Simulation summary

P substituting for Ru at the Σ9 (221)[1$\bar{1}$0] symmetric tilt grain boundary in CsCl-type RuAl, Γ = 1/0.80 atoms/nm² by RPBE (remark: not checked against measurements) -> solute binding energy at the most stable site relative to a substitutional site in bulk RuAl, negative if bound -1.73 eV